Relaxed structures from a DFT study of O on As's site at the B core of the 30° Shockley partial in BAs (F-43m)

They can include metastable forms and reference structures, such as a clean host or a free molecule. Learned potentials proposed many of the starting structures, and made any amorphous part.

The defect in the dipole's cell (As287B288O, charge +1), relaxed in r2SCAN:
576
Lattice="18.0959 -16.6167 0.8433 17.1672 16.6167 -0.6945 0 0 13.5337" pbc="T T T"
As 10.55 7.957 -0.254
B 10.55 5.857 -0.224
B 22.339 5.861 -0.152
As 22.319 7.927 -0.157
B 12.526 8.639 -0.162
B 24.257 8.63 -0.225
B 14.578 3.107 -0.053
As 14.525 5.179 -0.11
As 20.398 5.171 -0.099
B 16.482 5.865 -0.091
As 16.462 7.937 -0.104
B 18.418 8.623 -0.103
As 12.542 10.723 -0.139
As 18.424 10.694 -0.079
B 14.52 11.399 -0.082
B 20.376 11.38 -0.101
As 18.508 2.409 -0.018
B 20.444 3.103 -0.047
As 14.57 13.474 -0.015
As 20.402 13.452 -0.045
B 16.545 14.167 0.005
As 16.664 -0.355 0.094
B 12.8 0.334 0.081
B 18.596 0.338 0.078
As 20.669 -3.138 0.231
As 10.907 -0.386 0.154
B 10.939 -2.472 0.256
B 22.601 -2.453 0.262
As 24.707 -5.858 0.406
B 9.05 -5.305 0.394
As 9.052 -3.284 0.393
As 7.089 -5.941 0.49
B 26.678 -5.133 0.512
As 26.687 -3.028 0.497
B 5.176 -2.475 0.604
As 5.228 -0.373 0.739
B 28.706 -2.381 0.8
B 3.345 0.351 0.824
As 34.774 -0.355 0.964
B 32.856 0.354 1.01
As 3.547 2.434 1.005
B 5.552 3.111 1.084
As 28.853 -0.304 1.156
As 5.594 5.19 1.162
B 29.107 3.178 1.275
As 29.135 5.227 1.306
B 7.58 5.855 1.329
B 25.252 5.887 1.413
As 25.239 7.943 1.43
B 9.565 8.66 1.41
As 9.649 2.366 1.503
As 27.179 2.495 1.464
B 23.385 3.043 1.521
As 23.335 5.14 1.501
As 11.562 5.174 1.503
As 13.514 7.947 1.546
B 21.342 8.615 1.545
As 21.44 2.396 1.635
B 11.607 3.094 1.569
As 17.468 5.173 1.609
B 13.528 5.868 1.562
B 19.416 5.861 1.592
As 19.395 7.929 1.582
B 15.48 8.63 1.584
As 15.492 10.705 1.61
As 21.341 10.679 1.568
B 17.456 11.392 1.623
As 8.095 -0.565 1.746
B 21.524 0.328 1.748
As 15.574 2.412 1.665
B 17.519 3.103 1.66
As 17.498 13.466 1.685
B 19.456 14.161 1.673
As 15.788 -14.173 1.841
B 17.748 -13.474 1.836
As 13.748 -0.361 1.808
As 19.592 -0.362 1.777
As 25.404 -0.355 1.815
B 9.905 0.313 1.811
B 15.679 0.341 1.776
As 17.795 -11.404 1.902
B 13.91 -10.702 1.947
B 19.758 -10.715 1.924
B 15.861 -7.949 1.944
As 15.844 -5.881 1.937
B 17.789 -5.191 1.931
As 11.912 -3.145 1.949
As 17.74 -3.121 1.887
B 13.836 -2.433 1.89
B 19.68 -2.432 1.891
As 13.915 -8.64 1.969
As 19.774 -8.642 1.954
B 21.739 -7.956 2.003
As 21.729 -5.881 1.99
B 11.943 -5.214 1.987
As 23.661 -3.113 2.001
B 10.02 -7.989 2.064
As 10.013 -5.937 2.077
B 23.693 -5.186 2.063
B 8.069 -2.572 2.075
B 25.632 -2.396 2.11
As 25.694 -8.662 2.155
As 27.676 -5.859 2.238
B 6.117 -5.257 2.205
As 6.129 -3.204 2.245
B 27.168 0.55 2.177
B 29.663 -5.195 2.39
B 6.347 0.316 2.409
As 29.712 -3.116 2.464
B 31.713 -2.442 2.531
As 2.386 -0.361 2.497
B 0.469 0.35 2.542
As 31.91 -0.356 2.689
B 30.035 0.348 2.761
As 6.556 2.385 2.769
As 30.084 2.451 2.906
B 28.166 5.92 3.017
B 8.578 3.029 3.099
B 26.205 3.279 3.106
As 8.578 5.139 3.066
As 26.207 5.283 3.106
As 10.552 7.953 3.135
B 22.349 5.849 3.211
B 10.553 5.855 3.162
As 22.324 7.92 3.213
B 12.527 8.637 3.226
B 24.265 8.62 3.151
As 12.543 10.721 3.249
As 12.619 2.405 3.311
As 24.329 2.437 3.252
B 14.573 3.104 3.332
B 20.454 3.1 3.323
As 14.522 5.178 3.274
As 20.404 5.168 3.278
B 16.479 5.865 3.292
As 16.462 7.938 3.279
B 18.418 8.624 3.278
As 18.426 10.696 3.302
B 14.52 11.398 3.307
B 20.381 11.384 3.278
As 20.416 13.457 3.334
B 24.361 0.357 3.413
As 18.516 2.409 3.361
As 14.569 13.473 3.375
B 16.542 14.167 3.396
As 18.703 -14.176 3.517
B 20.679 -13.478 3.547
As 16.678 -0.353 3.476
As 22.477 -0.349 3.478
B 12.742 0.335 3.487
B 18.611 0.339 3.456
B 14.849 -13.463 3.56
As 14.88 -11.396 3.618
As 20.732 -11.405 3.617
B 16.83 -10.707 3.604
As 16.84 -8.637 3.631
B 18.794 -7.949 3.641
As 18.779 -5.878 3.632
B 14.866 -5.191 3.628
As 14.823 -3.122 3.585
As 20.688 -3.12 3.607
B 10.925 -2.459 3.643
B 16.756 -2.425 3.563
B 22.636 -2.417 3.638
As 10.81 -0.393 3.558
B 22.709 -10.725 3.685
As 11.002 -8.653 3.732
As 22.731 -8.643 3.711
B 12.942 -7.952 3.673
As 12.928 -5.89 3.668
B 20.734 -5.19 3.661
B 24.705 -7.956 3.813
As 24.711 -5.862 3.787
B 9.026 -5.241 3.782
As 9.014 -3.173 3.785
As 7.088 -5.938 3.87
B 26.69 -5.148 3.889
As 26.706 -3.051 3.856
B 5.205 -2.479 3.984
B 27.241 0.565 3.998
B 28.74 -2.396 4.148
As 5.343 -0.392 4.097
B 3.415 0.342 4.178
As 34.759 -0.356 4.373
As 29 -0.32 4.401
B 32.842 0.353 4.418
As 3.561 2.428 4.38
B 5.559 3.105 4.457
As 5.599 5.188 4.541
B 29.138 3.199 4.62
As 27.218 2.521 4.683
As 29.148 5.242 4.676
B 7.583 5.854 4.711
B 25.246 5.922 4.824
As 25.237 7.966 4.834
B 9.564 8.664 4.797
As 9.623 2.357 4.894
B 23.348 3.135 4.936
As 11.556 5.171 4.891
As 23.317 5.198 4.907
B 13.525 5.864 4.948
As 13.513 7.943 4.932
B 21.341 8.614 4.92
As 21.338 10.677 4.949
As 25.542 -0.283 5.028
As 15.578 2.413 5.045
As 21.429 2.42 5.03
B 11.595 3.086 4.957
B 17.522 3.105 5.039
As 17.469 5.175 4.99
B 19.416 5.863 4.969
As 19.394 7.93 4.962
B 15.481 8.627 4.969
As 15.494 10.702 4.994
B 17.459 11.39 5.007
B 15.691 0.343 5.148
B 21.515 0.35 5.145
As 17.504 13.464 5.066
B 19.464 14.159 5.053
As 15.792 -14.172 5.231
B 17.75 -13.471 5.226
As 13.766 -0.359 5.174
As 19.591 -0.352 5.176
B 9.798 0.302 5.249
As 17.797 -11.4 5.287
B 13.92 -10.692 5.325
B 19.76 -10.71 5.31
As 19.779 -8.635 5.338
B 15.866 -7.942 5.328
As 15.849 -5.875 5.321
B 17.795 -5.185 5.315
As 11.916 -3.143 5.326
As 17.748 -3.115 5.269
B 13.84 -2.431 5.268
B 19.693 -2.422 5.273
As 13.921 -8.632 5.352
B 10.022 -7.98 5.436
B 21.744 -7.947 5.386
As 10.017 -5.932 5.441
As 21.74 -5.868 5.372
B 11.947 -5.21 5.365
B 23.706 -5.168 5.439
As 23.682 -3.084 5.37
B 25.65 -2.346 5.432
As 25.694 -8.661 5.539
B 8.043 -2.564 5.543
As 27.674 -5.852 5.626
B 6.112 -5.263 5.591
As 6.115 -3.212 5.644
B 29.658 -5.189 5.777
As 29.7 -3.106 5.851
B 31.696 -2.434 5.919
As 8.035 -0.56 5.91
As 2.418 -0.363 5.859
B 6.234 0.334 5.851
B 0.502 0.351 5.909
As 31.83 -0.342 6.093
B 29.894 0.389 6.156
As 6.53 2.398 6.165
As 30.047 2.471 6.284
B 28.177 5.92 6.395
B 8.568 3.036 6.487
B 26.265 3.151 6.45
As 8.573 5.143 6.453
As 26.24 5.224 6.475
B 10.549 5.862 6.55
As 10.547 7.965 6.524
B 24.256 8.641 6.538
As 24.347 2.465 6.615
B 22.328 5.89 6.598
As 22.314 7.945 6.602
B 12.526 8.64 6.609
As 12.54 10.723 6.632
B 24.511 0.413 6.717
As 12.629 2.406 6.69
As 18.506 2.415 6.747
B 14.579 3.107 6.714
B 20.437 3.116 6.707
As 14.526 5.179 6.658
As 20.394 5.183 6.663
B 16.483 5.866 6.675
As 16.463 7.937 6.664
B 18.42 8.623 6.662
As 18.424 10.694 6.688
B 14.519 11.399 6.688
B 20.377 11.378 6.664
As 20.403 13.45 6.722
As 22.57 -0.336 6.829
B 12.8 0.335 6.849
B 18.604 0.346 6.844
As 14.57 13.474 6.754
B 16.547 14.167 6.775
As 18.717 -14.175 6.897
B 14.836 -13.465 6.944
B 20.69 -13.478 6.925
B 16.758 -2.422 6.946
As 10.906 -0.385 6.921
As 16.669 -0.351 6.866
As 14.877 -11.394 7
As 20.738 -11.404 6.998
B 16.83 -10.705 6.988
As 16.843 -8.633 7.015
B 18.798 -7.944 7.024
As 18.787 -5.871 7.015
B 14.865 -5.187 7.011
B 20.744 -5.18 7.042
As 14.822 -3.118 6.969
As 20.704 -3.106 6.986
B 10.939 -2.47 7.022
B 22.661 -2.405 7.015
B 22.714 -10.725 7.066
As 10.999 -8.643 7.114
As 22.734 -8.639 7.093
B 12.943 -7.949 7.056
As 12.926 -5.886 7.052
B 24.707 -7.948 7.196
As 24.71 -5.849 7.169
B 9.051 -5.302 7.16
As 9.052 -3.281 7.16
As 26.689 -3.005 7.233
As 7.089 -5.934 7.255
B 26.679 -5.118 7.271
B 5.176 -2.476 7.37
B 28.713 -2.378 7.54
As 5.228 -0.373 7.507
B 3.345 0.352 7.592
As 34.782 -0.355 7.733
B 32.868 0.357 7.773
As 3.548 2.435 7.773
As 28.912 -0.298 7.854
B 5.553 3.113 7.852
As 5.595 5.193 7.929
B 29.134 3.205 8.022
As 29.148 5.25 8.065
B 7.58 5.86 8.097
As 27.191 2.58 8.168
B 25.249 5.928 8.181
As 25.239 7.972 8.2
B 9.556 8.688 8.186
As 9.649 2.367 8.271
B 11.608 3.095 8.337
B 23.332 3.183 8.277
As 11.563 5.175 8.271
As 23.312 5.231 8.275
B 13.528 5.869 8.331
As 13.514 7.948 8.315
As 19.395 7.932 8.35
B 21.342 8.619 8.315
As 21.341 10.681 8.337
As 15.575 2.413 8.432
As 21.429 2.437 8.402
B 17.519 3.105 8.428
As 17.468 5.175 8.377
B 19.415 5.865 8.36
B 15.481 8.63 8.353
As 15.492 10.706 8.379
B 17.457 11.392 8.392
B 19.457 14.16 8.442
As 8.095 -0.564 8.513
As 19.615 -0.348 8.548
As 25.453 -0.272 8.524
B 15.68 0.343 8.544
B 21.559 0.372 8.494
As 17.498 13.466 8.454
As 15.802 -14.169 8.604
B 17.757 -13.471 8.603
As 17.754 -3.11 8.649
As 13.749 -0.36 8.575
B 9.905 0.314 8.578
As 17.801 -11.399 8.668
B 13.923 -10.689 8.711
B 19.763 -10.709 8.691
As 13.923 -8.629 8.735
As 19.781 -8.633 8.721
B 15.869 -7.94 8.71
As 15.852 -5.873 8.702
B 17.8 -5.181 8.696
As 11.913 -3.142 8.717
B 13.838 -2.431 8.656
B 19.703 -2.418 8.653
B 10.024 -7.976 8.832
B 21.746 -7.945 8.769
As 10.016 -5.928 8.845
As 21.74 -5.864 8.756
B 11.945 -5.209 8.754
B 23.705 -5.164 8.826
As 23.675 -3.08 8.76
B 8.069 -2.571 8.843
B 25.629 -2.33 8.848
B 27.263 0.627 8.759
As 25.692 -8.653 8.923
As 27.657 -5.807 9.023
B 6.117 -5.256 8.974
As 6.129 -3.203 9.013
B 29.655 -5.184 9.157
As 29.694 -3.108 9.227
B 6.347 0.316 9.177
B 31.705 -2.438 9.299
As 2.387 -0.362 9.266
B 0.469 0.35 9.313
As 31.923 -0.355 9.455
B 30.047 0.356 9.5
As 6.556 2.386 9.536
As 30.096 2.464 9.655
B 24.218 0.567 9.834
B 26.21 3.308 9.836
As 8.578 5.141 9.832
B 28.172 5.928 9.779
B 8.578 3.03 9.865
As 26.208 5.308 9.866
B 10.552 5.86 9.927
As 10.548 7.962 9.9
B 24.265 8.625 9.927
As 24.304 2.553 9.985
As 14.523 5.177 10.042
B 22.342 5.872 10
As 16.463 7.938 10.047
As 22.32 7.935 9.995
B 12.524 8.643 9.992
B 18.419 8.624 10.047
As 12.537 10.729 10.017
B 20.382 11.383 10.049
As 12.619 2.404 10.077
As 18.514 2.413 10.131
B 14.573 3.104 10.1
B 20.449 3.108 10.102
As 20.401 5.177 10.051
B 16.48 5.865 10.06
As 18.427 10.696 10.071
B 14.516 11.401 10.074
As 14.562 13.476 10.144
As 20.417 13.456 10.103
As 16.683 -0.352 10.24
B 18.618 0.343 10.224
B 16.538 14.168 10.163
As 18.705 -14.175 10.286
B 14.861 -13.459 10.321
B 20.681 -13.476 10.315
As 14.826 -3.121 10.35
B 16.762 -2.423 10.327
As 10.809 -0.393 10.325
As 22.513 -0.345 10.284
B 12.742 0.334 10.253
As 14.885 -11.392 10.382
As 20.734 -11.403 10.385
B 16.834 -10.704 10.37
As 16.843 -8.633 10.398
B 12.945 -7.949 10.439
B 18.798 -7.944 10.408
As 12.93 -5.888 10.434
As 18.785 -5.871 10.399
B 14.868 -5.189 10.394
B 20.743 -5.181 10.428
As 20.697 -3.107 10.374
B 10.926 -2.459 10.41
B 22.658 -2.416 10.412
B 27.535 0.73 10.426
B 22.711 -10.72 10.451
As 11.005 -8.646 10.498
As 22.732 -8.635 10.478
B 24.706 -7.942 10.58
As 7.088 -5.934 10.643
As 24.706 -5.839 10.559
B 9.027 -5.239 10.552
As 9.014 -3.172 10.554
B 26.654 -5.058 10.684
As 26.64 -2.889 10.686
B 5.205 -2.48 10.752
B 28.71 -2.395 10.91
As 5.343 -0.392 10.865
B 3.416 0.342 10.946
As 34.752 -0.355 11.144
As 3.561 2.429 11.148
As 29.013 -0.343 11.17
B 32.83 0.355 11.193
B 5.559 3.106 11.223
As 5.599 5.189 11.307
As 27.18 2.49 11.416
B 29.133 3.176 11.371
As 29.137 5.23 11.44
B 7.582 5.857 11.476
B 25.251 5.905 11.602
As 25.239 7.956 11.607
B 9.56 8.675 11.556
As 9.622 2.357 11.66
B 11.595 3.085 11.722
B 23.357 3.111 11.73
As 11.557 5.169 11.654
As 23.322 5.184 11.688
B 13.525 5.865 11.713
B 19.416 5.862 11.745
As 13.513 7.945 11.696
As 19.394 7.929 11.733
B 15.48 8.628 11.735
B 21.341 8.614 11.7
As 21.338 10.677 11.723
As 15.578 2.413 11.813
As 21.43 2.417 11.804
B 17.521 3.104 11.81
As 17.469 5.174 11.759
As 15.494 10.703 11.76
B 17.458 11.391 11.773
As 17.503 13.464 11.832
B 19.463 14.16 11.82
As 13.766 -0.36 11.939
As 19.592 -0.356 11.941
B 15.69 0.342 11.913
B 21.519 0.348 11.939
As 15.786 -14.171 12
B 17.747 -13.472 11.994
As 17.746 -3.118 12.034
B 13.841 -2.433 12.034
B 19.69 -2.428 12.042
B 9.798 0.302 12.016
As 17.795 -11.401 12.054
B 13.915 -10.703 12.091
B 19.758 -10.711 12.076
As 13.917 -8.639 12.118
As 19.776 -8.637 12.105
B 15.863 -7.947 12.094
As 15.846 -5.879 12.087
As 21.734 -5.871 12.143
B 11.946 -5.213 12.132
B 17.792 -5.188 12.081
As 11.916 -3.145 12.093
B 10.022 -7.985 12.206
B 21.741 -7.949 12.153
As 10.016 -5.936 12.209
B 23.699 -5.169 12.214
As 23.653 -3.091 12.163
As 25.693 -8.657 12.303
B 8.043 -2.564 12.311
As 27.662 -5.833 12.391
B 6.112 -5.263 12.362
As 6.116 -3.212 12.413
B 25.543 -2.119 12.352
B 29.649 -5.18 12.543
O 25.305 -0.706 12.459
As 29.683 -3.097 12.629
As 2.416 -0.362 12.626
B 6.234 0.334 12.617
B 31.684 -2.432 12.687
As 8.036 -0.56 12.677
B 0.499 0.35 12.677
As 31.802 -0.34 12.869
As 6.53 2.397 12.931
B 29.844 0.39 12.962
As 30.019 2.464 13.062
B 26.258 3.056 13.25
As 8.573 5.142 13.218
As 26.24 5.162 13.243
B 28.168 5.892 13.164
As 24.385 2.267 13.334
B 8.568 3.035 13.252
B 24.579 0.03 13.461
As 12.629 2.405 13.456
As 22.531 -0.396 13.626
As 18.713 -14.176 13.665
B 14.819 -13.472 13.711
B 20.687 -13.48 13.692
As 14.818 -3.123 13.735
B 16.754 -2.426 13.713
As 14.867 -11.402 13.769
As 20.736 -11.406 13.765
B 16.822 -10.713 13.755
B 22.712 -10.728 13.833
As 16.835 -8.643 13.782
B 12.937 -7.96 13.823
B 18.789 -7.955 13.792
As 12.921 -5.895 13.818
As 18.773 -5.886 13.783
B 14.861 -5.193 13.778
B 20.724 -5.202 13.813
As 10.993 -8.663 13.881
As 22.731 -8.643 13.86
B 24.704 -7.954 13.963
